First-principles data

compound  system  method  remark  result
TiO2 (anatase, 8 f.u.) with Y on 2 of the Ti sites and Cl on 2 of the O sites  most stable ordering identified (P-1), optimized at zero stress, undistorted anatase axes labeled so that a ≤ b  PBEsol on r²SCAN+rVV10 geometries  not checked against measurements; functionals give different forms of the anatase cell  average yttrium Born charge along a 4.47 e; bb component of the Born effective charge tensor averaged over Y sites 4.00 e; mean Born effective charge Z*_cc of Y 4.37 e; average titanium Born charge along a 5.80 e; bb component of the Born effective charge tensor averaged over Ti sites 4.94 e; mean Born effective charge Z*_cc of Ti 4.72 e
(Y, W) co-doped rutile TiO2 with 2 Y and 1 W on Ti sites in 8 formula units  minimum-energy arrangement among those tried, cell and ions relaxed to zero stress, Imm2, a ≤ b along the undistorted rutile axes  PBEsol on r²SCAN+rVV10 geometries  not checked against measurements  average yttrium Born charge along a 4.43 e; bb component of the Born effective charge tensor averaged over Y sites 4.43 e; mean Born effective charge Z*_cc of Y 4.89 e; average oxygen Born charge along a -2.52 e; bb component of the Born effective charge tensor averaged over O sites -2.52 e; mean Born effective charge Z*_cc of O -2.89 e
perovskite SrHfO3 with 2 Y substituting for Sr and 1 Sr vacancy per 8 formula units  lowest-energy configuration found, zero stress, space group Pm, pseudocubic axes with a ≤ b ≤ c  PBEsol on r²SCAN+rVV10 geometries  not checked against measurements  average yttrium Born charge along a 3.88 e; bb component of the Born effective charge tensor averaged over Y sites 3.59 e; mean Born effective charge Z*_cc of Y 3.68 e; average strontium Born charge along a 2.44 e; bb component of the Born effective charge tensor averaged over Sr sites 2.47 e; mean Born effective charge Z*_cc of Sr 2.55 e
(Y, F) co-substituted perovskite SrTiO3 (1 Y on Ti sites and 1 F on O sites per 4 formula units)  most stable configuration found, fully relaxed, P1 symmetry, pseudocubic a ≤ b ≤ c  PBEsol on r²SCAN+rVV10 geometries  not checked against measurements  average yttrium Born charge along a 4.75 e; bb component of the Born effective charge tensor averaged over Y sites 3.86 e; mean Born effective charge Z*_cc of Y 5.02 e; average oxygen Born charge along a -2.96 e; bb component of the Born effective charge tensor averaged over O sites -2.55 e; mean Born effective charge Z*_cc of O -2.76 e